DFT results

* Cu2SiSe3 (space group Cc, no. 9), (010) surface, 5.8 Å film: r2SCAN+D4 (remark: doubtful) work function 5.39 eV
* MnMg3O4 (space group I4/mmm, no. 139), (100) surface, 4.3 Å film: r2SCAN+rVV10 (remark: not the ground state) ionization potential 2.93 eV
* Nb3C (space group Pmmn, no. 59): DFT-HSE06 (remark: doubtful: it includes the strain energy of another functional's geometry) formation energy -0.44 eV/atom
* AlCdCuTe3 (space group Cm, no. 8), substitutional mercury impurity at the copper site (HgCu), 1 in 6: DFT (LDA) (remark: doubtful: it includes the strain energy of another functional's geometry) substitution energy 0.79 eV
* BiZnSrH (space group P3m1, no. 156), (11-20) surface, 6.7 Å film: DFT-HSE06 distance between the film's outermost nuclei 6.272 Å, shortest distance between two atoms 1.634 Å
* SnPtS (space group Pca21, no. 29): DFT-HSE06 calculated widest gap near the Fermi level 1.032 eV, calculated gap between filled and empty levels 1.032 eV
* AgZn2Ga (space group P4/mmm), (110) surface, 4.8 Å film: DFT-PBEsol calculated band gap 0.00 eV
* GaTi4C2Se (space group P-6m2, no. 187), (11-20) surface, 6.3 Å film: PET-MAD-S 1.6 (machine-learned potential) surface energy 2.16 J/m2
* CdKCO3F (space group P-6c2, no. 188), substitutional barium impurity at the potassium site (BaK), 1 in 6: SevenNet-0 (machine-learned potential) substitution energy -2.67 eV
* Ca2HgSn (space group Fm-3m), (110) surface, 13.3 Å film: DFT-HSE06 calculated band gap 0.00 eV
* wolframite-type NbGaO4, (001) surface, 4.9 Å film: DFT-HSE06 ionization potential 8.12 eV
* ordered Cd0.6Hg0.4S0.8Se0.2 (space group I-4m2, no. 119): DFT-PBEsol lowest optical phonon at the zone centre (negative if imaginary) 18.37 cm⁻¹
* Hf2Fe3Al (space group P63/mmc), Sc substituting for Hf, 1 in 12: v2-sregTM density of states within about 0.4 eV of the Fermi level 0.599 states/eV per atom, spin polarisation near the Fermi level 5.05 %, net spin moment of the cell 21.39 μB, largest spin moment on one atom 1.546 μB
* Zn8Ta (space group I4/mmm, no. 139), (100) surface, 4.1 Å film: r2SCAN+SOC calculated band gap 0.00 eV
* AlLiRb2F6 (space group P-3m1, no. 164), (11-20) surface, 8.8 Å film: DFT-r2SCAN surface energy 0.36 J/m2
* WV2Si2 (space group P4/mbm, no. 127): r2SCAN+SOC density of states within about 0.2 eV of the Fermi level 0.708 states/eV per atom
* Cu2Ti (space group P6/mmm, no. 191): vdW-DF3-opt1 density of states within about 0.4 eV of the Fermi level 0.695 states/eV per atom
* SnGa2I6 (space group R3, no. 146): rVV10 (remark: without LO-TO splitting) highest zone-center phonon 269 cm-1
* InGdO3 (space group Pnma, no. 62), (001) surface, 8.3 Å film: DFT-PBEsol electron affinity 3.96 eV
* SnCd4S5 (space group I4/mmm, no. 139): DFT-PBEsol density of states within about 0.2 eV of the Fermi level 0.128 states/eV per atom, shear modulus (Hill average) 33.22 GPa, Young's modulus (Hill average) 87.10 GPa, elastic constant C11 113.2 GPa, elastic constant C12 66.45 GPa, elastic constant C13 47.87 GPa
* Sn2BiSbSe6 (space group R3): HSE06+D3(BJ) median energy of the optical transitions 3.527 eV
* L12 Ni3Mn (space group Pm-3m, no. 221), substitutional tungsten impurity at the nickel site (WNi), 1 in 24: PET-OMat-S (machine-learned potential) substitution energy 0.69 eV
* ZnNi2SrF8 (space group Cmmm, no. 65), (100) surface, 10.2 Å film: PBEsol+DMFT largest lasting moment of a d shell in the paramagnet 1.944 μB, largest instantaneous moment of a d shell 1.959 μB
* ordered In0.5Al0.5P0.5Sb0.5 (space group Cm, no. 8), neutral phosphorus vacancy defect (VP) (site 1 of 4), 32-atom cell, from the pure elements: mBEEF (remark: doubtful: it includes the strain energy of another functional's geometry) formation energy 2.53 eV